According to DFT-r2SCAN, the (023) surface of Ta2N3 (Cmcm) has a surface energy of 1.70 J m⁻².

At the r2SCAN+rVV10 level, InAlS2 (I4/mcm) shows a calculated E_gap of 0.07 eV.

At the r2SCAN+rVV10 level, the InCuTeS(011) surface (I2_12_12_1, orthorhombic) shows a surface energy of 0.49 J m⁻².

At the DFT-HSE06 level, FrSbS3 (P2_1, monoclinic) shows a calculated direct gap E_g^dir of 2.79 eV and a calculated band gap including spin-orbit coupling of 2.60 eV.

According to DFT-r2SCAN, Cu2CaSiS4 (I-42m, tetragonal) has a magnetic moment of 0.00 μ_B/atom.

According to G0W0@r2SCAN (with r2SCAN's spin-orbit coupling added), Cd3HgTe4 (P-43m, cubic) has a calculated G0W0+SOC direct band gap of 0.97 eV and a calculated offset of the smallest direct gap above the band gap in G0W0 with SOC of 0.00 eV.

At the DFT-HSE06 level, Ca3Li4Si2N6 (C2/c, monoclinic) shows a calculated direct gap E_g^dir of 3.98 eV.

According to DFT-r2SCAN, Li4Mg5Zn16Se21Cl4 (I-4m2) has an average volume per atom of 23.3 Å3/atom.